Calculated properties

PdMnO2 [R-3m] by RPA@r2SCAN -> formation energy -1.34 eV per atom
ScZnBi [I4/mmm] by r2SCAN-L -> formation energy -0.33 eV per atom
PdNi2AuIn2 [Cmmm] by WC (remark: doubtful: it includes the strain energy of another functional's geometry) -> formation energy -0.11 eV per atom
ZrTiVS6 [Cm] by r2SCAN meta-GGA (remark: doubtful: it includes the strain energy of another functional's geometry) -> formation energy -1.41 eV per atom
NaYCl2Br2 [R3m] by DFT-LDA (remark: doubtful: it includes the strain energy of another functional's geometry) -> formation energy -2.12 eV per atom
Ta2Nb2VN5 [P-6m2] by GGA-PBEsol -> formation energy -1.34 eV per atom
ZrFeRhGa [F-43m] by MACE-MPA-0 (machine-learned potential) -> formation energy -0.52 eV per atom
Pd3AuSn6 [R-3m] by BLYP (remark: doubtful: it includes the strain energy of another functional's geometry) -> formation energy -0.21 eV per atom
CaLaYCu6 [P6/mmm] by r2SCAN meta-GGA -> formation energy -0.16 eV per atom
YLuN2 [P-3m1] by MS2 (remark: doubtful: it includes the strain energy of another functional's geometry) -> formation energy -1.84 eV per atom
SrAg4 [I4/mmm] by r2SCAN meta-GGA -> formation energy -0.14 eV per atom
Hg2Be2SeTe3 [P3m1] by r2SCAN-L -> formation energy -0.22 eV per atom